| crystal | space group | system | theory | remark | surface energy σ [J/m^2] |
|---|---|---|---|---|---|
| SrMgPdAg | R3m | (11-20) surface, 11.5 Å film | SevenNet-l3i5 (machine-learned potential) | - | 0.5 |
| Co1 Ni1 Ru1 | I4mm, No. 107 | (110) facet, 10.8 Å thick | MACE-MPA-0 (machine-learned potential) | - | 2.4 |
| Ag1 P1 S4 Zn1 | I-4, No. 82 | (100) facet, 5.7 Å thick | GAM | doubtful: it includes the strain energy of another functional's geometry | 0.2 |
| Au2 K1 Te2 Tl1 | P-3m1, No. 164 | (11-20) facet, 11.6 Å thick | PBEsol | - | 0.3 |
| Cu6Zn5Al | Cmmm | (010) surface, 6.3 Å film | SOGGA | doubtful: it includes the strain energy of another functional's geometry | 1.6 |
| Al3 In2 Sb5 | I-4m2, No. 119 | (100) facet, 4.5 Å thick | PBEsol | - | 0.5 |
| K2 Sn3 Te5 | C2/m, No. 12 | (100) facet, 20.4 Å thick | r2SCAN | - | 0.1 |
| Co2 Ni2 Pd3 | R3m, No. 160 | (11-20) facet, 3.9 Å thick | r2SCAN | - | 1.9 |
| Ag1 F6 V1 | C2/m, No. 12 | (100) facet, 3.9 Å thick | PBEsol | - | 0.1 |
| Ag5 Mg4 Zr1 | P4/mmm, No. 123 | (110) facet, 4.5 Å thick | HSE06 | doubtful: it includes the strain energy of another functional's geometry | 1.0 |
| Ag1 Cu4 Pt2 | R3m, No. 160 | (11-20) facet, 4.0 Å thick | BEEF-vdW | doubtful: it includes the strain energy of another functional's geometry | 1.5 |
| Co3 Rh1 | P4/mmm, No. 123 | (110) facet, 3.6 Å thick | r2SCAN | doubtful: it includes the strain energy of another functional's geometry | 2.3 |
| Al2 As3 Ga3 N3 Sb1 | P31m, No. 157 | (10-10) facet, 5.1 Å thick | PBEsol | - | 0.4 |
| half-Heusler ZrNiBi | - | (110) facet, 11.0 Å thick | PBEsol | - | 1.0 |
| Cu1 Hg1 I1 S1 | Pna2_1, No. 33 | (100) facet, 10.6 Å thick | HSE06 | - | 0.1 |
| Mo3 Ta5 | C2/m, No. 12 | (010) facet, 8.0 Å thick | EAM (force field) | - | 2.5 |
| Li1 Te2 Ti1 | P-3m1, No. 164 | (10-10) facet, 10.1 Å thick | r2SCAN | - | 0.4 |
| LaPtGe2 | Cmcm | (001) surface, 4.4 Å film | SG4 | doubtful: it includes the strain energy of another functional's geometry | 1.2 |
| Ag4 Cu1 | I4/m, No. 87 | (110) facet, 13.4 Å thick | PBEsol | - | 1.3 |
| Fe5Sn | P-3m1 | (10-10) surface, 7.1 Å film | LDA | doubtful: it includes the strain energy of another functional's geometry | 2.9 |
| Hg1 Pt1 | P4/mmm, No. 123 | (110) facet, 8.4 Å thick | MACE-MPA-0 (machine-learned potential) | - | 0.7 |
| Ni3Sn-type La3Al | P6_3/mmc, No. 194 | (0001) facet, 13.4 Å thick | r2SCAN | - | 0.8 |
| Zr6In2N | Fm-3m | (111) surface, 20.6 Å film | LDA | doubtful: it includes the strain energy of another functional's geometry | 1.8 |
| Hg1 I1 Sb1 Te1 | Cm, No. 8 | (010) facet, 6.4 Å thick | rVV10 | doubtful: it includes the strain energy of another functional's geometry | 0.5 |
| C3 Ca3 Se1 | P-6m2, No. 187 | (11-20) facet, 8.1 Å thick | PBEsol | - | 0.8 |
| Al1 Nb1 Rh2 | P4/mmm, No. 123 | (110) facet, 6.1 Å thick | HSE06 | doubtful: it includes the strain energy of another functional's geometry | 2.5 |
| O4 Pt1 Sn1 | Cmmm, No. 65 | (010) facet, 9.9 Å thick | PBEsol | - | 1.1 |
| SrGa5 | P6/mmm | (11-20) surface, 11.4 Å film | vdW-DF2 | doubtful: it includes the strain energy of another functional's geometry | 0.5 |
| La5IrGa2 | Pbam | (100) surface, 7.9 Å film | HSE06 | doubtful: it includes the strain energy of another functional's geometry | 0.7 |
| Sr2Ca2Mg | I4/mmm | (100) surface, 8.3 Å film | r2SCAN | doubtful: it includes the strain energy of another functional's geometry | 0.5 |
| double perovskite MgNd2TiO6 | - | (010) facet, 5.6 Å thick | rigid-ion Morse (force field) | - | 1.4 |
| As1 Hg1 Sb1 | P3m1, No. 156 | (11-20) facet, 4.0 Å thick | r²SCAN+SOC | doubtful: it includes the strain energy of another functional's geometry | 0.2 |